Simulation summary

When N_{i}-N_{i} in monoclinic HfO2 (charge +4, Ci symmetry, local vibrational mode: the 3rd highest of 5, shared by the defect's N and N) is calculated with r²SCAN (remark: its lab check passed, but had no case like this), the change in harmonic vibrational wavenumber upon ¹⁵N labeling of both ¹⁴N atoms in the defect is -22.3 cm-1.
We ran r²SCAN on Sb on Si's site next to interstitial C in diamond cubic Si in Fd-3m (charge 0, Cs symmetry, local vibrational mode: the highest of 3) and found that its harmonic isotope shift ν(¹³C) − ν(¹²C) for substitution of the defect C atom is -32.6 cm-1.
We ran r²SCAN on Ge_{Si}-N_{O} in alpha-quartz SiO2 (charge 0, C1 symmetry, local vibrational mode: the only one, an asymmetric Si-N-Ge stretch, in a phonon gap) (remark: its lab check passed, but had no case like this) and found that its change in harmonic vibrational frequency on ¹⁵N labelling of the ¹⁴N atom of the defect is -23.8 cm-1 and its isotopic shift Δν in the harmonic approximation (³⁰Si relative to ²⁸Si at a site 1.72 Å from the N of the defect) is -5.4 cm-1.
We ran r²SCAN on Si on C's site next to interstitial C in 4H-SiC in P63mc (4H polytype, charge 0, C1 symmetry, local vibrational mode: the 3rd highest of 3, mostly of atoms other than the defect's C, in a phonon gap) (remark: its lab check passed, but had no case like this) and found that its isotopic shift Δν in the harmonic approximation (³⁰Si relative to ²⁸Si at a site 1.85 Å from the C of the defect) is -9.9 cm-1.
When C on O's site next to Si on Al's site in alpha-Al2O3 in R-3c (charge -3, C1 symmetry, local vibrational mode: the 2nd highest of 2) is calculated with r²SCAN (remark: its lab check passed, but had no case like this), the Δω_harm (²⁸Si→³⁰Si at defect Si) is -0.9 cm-1 and the harmonic isotope shift ν(¹³C) − ν(¹²C) for substitution of the defect C atom is -27.6 cm-1.
We ran r²SCAN on H_{i}-H_{i} in hexagonal GaN (charge 0, C3v symmetry, local vibrational mode: the 2nd highest of 3, mainly a rattling of the whole H2 molecule, 2-fold degenerate) and found that its harmonic isotopic wavenumber shift for H → D substitution at both H sites of the defect is -317.2 cm-1 and its harmonic frequency ratio r = ω(H,H)/ω(D,D) for the doubly deuterated defect is 1.370.
When Vac_{N}-H_{i} in beta-Si3N4 in P6_3/m, No. 176 (charge -2, Cs symmetry, local vibrational mode: the only one, mainly a stretch of Si-H) is calculated with r²SCAN, the H→D isotope shift of the defect's harmonic vibrational frequency is -532.5 cm-1, the H/D wavenumber ratio in the harmonic approximation on deuteration of the defect is 1.394 and the isotopic shift Δν in the harmonic approximation (³⁰Si relative to ²⁸Si at a site 1.54 Å from the H of the defect) is -1.5 cm-1.